Simulation summary

Crystal, Space group, System, Theory, Remark, E_form [eV]
V4SbSe8, I-4m2, "neutral vanadium antisite on the selenium site (7-fold site), 26-atom supercell, referenced to the pure elements", GGA-PBEsol, doubtful: a label or description may not fit the structure that was computed, 1.67
Ni4PtCoFe6, Cm, "neutral nickel antisite on the iron site (site 2 of 6), 36-atom supercell, referenced to the pure elements", MACE-MPA-0 (machine-learned potential), -, -0.09
BiInTi4N2, P-6m2, "neutral bismuth antisite on the titanium site (site 2 of 2), 32-atom supercell, referenced to the pure elements", r²SCAN, -, 5.08
Na5GaGe2, P21/m, "neutral Na vacancy (13-fold site), 32-atom cell, from the pure elements", GGA-PBEsol, -, 0.97
Ag2Cr3TaS8, R-3m, "neutral Cr-on-Ag antisite, 28-atom cell, from the pure elements", r²SCAN, -, -0.61
MgCd2SeTe2, P3m1, "neutral Te vacancy (site 1 of 4), 36-atom cell, from the pure elements", r²SCAN, -, 3.47
Hf8CN7, P2/m, "neutral Hf vacancy (site 4 of 4), 32-atom cell, from the pure elements", r²SCAN, -, 4.45
L10 CoNi, P4/mmm, "neutral O interstitial, 32-atom cell, Co-rich", GGA-PBEsol, doubtful, 0.08
ZrHfSSe3, P2/m, "neutral zirconium vacancy (next to 2 S and 4 Se), 24-atom supercell, referenced to the pure elements", LDA, doubtful: it includes the strain energy of another functional's geometry, 7.33
Al9WNbTa, Fmm2, "neutral tantalum antisite on the aluminum site (next to 8 Al, 1 Nb, 1 Ta and 2 W), 36-atom supercell, referenced to the pure elements", r²SCAN, -, 0.74
K2NiPbN6O12, Fm-3, "neutral K vacancy, 44-atom cell, from the pure elements", r²SCAN+rVV10, -, 4.06
Si5C7, Pmm2, "neutral Si-on-C antisite (site 6 of 7), 48-atom cell, Si-rich", LDA, doubtful: it includes the strain energy of another functional's geometry, 1.07
Ga2IrHf5, Fmmm, "neutral xenon interstitial, 32-atom supercell, referenced to the pure elements", GGA-PBEsol, -, 7.25
LiCa4B3N6, Im-3m, "neutral H interstitial, 28-atom cell, from the pure elements", SevenNet-0 (machine-learned potential), -, 0.49
AlPd9Zr2, P4/mmm, "neutral aluminum antisite on the palladium site (site 3 of 4), 24-atom supercell, referenced to the pure elements", HSE, doubtful: it includes the strain energy of another functional's geometry, 1.31
Ni2Ti2HfSi3, Pm, "neutral hafnium antisite on the nickel site (3-fold site), 32-atom supercell, referenced to the pure elements", BEEF-vdW, doubtful: it includes the strain energy of another functional's geometry, 1.20